DFT results

[r2SCAN meta-GGA] RuPtNiAl₃ (P4mm): atomic volume = 13 Å3/atom
[DFT (PBEsol)] RbKAgRhH6 (P3m1): formation energy per atom = -0.3 eV per atom